DFT results

compound & space group & functional & mean atomic volume [Å³ per atom] \\
\hline
Bi$_{8}$Mo$_{7}$Se$_{14}$S$_{12}$ & P3 & r²SCAN+rVV10 & 24.8 \\
Ni2VRe2AsO14 & P-31c & r²SCAN+U+rVV10 & 12.1 \\
Li$_{3}$CuO$_{2}$ & I-42d & DFT-r2SCAN & 8.8 \\
Zr$_{3}$WRe$_{5}$ & Cmcm & DFT-r2SCAN & 17.6 \\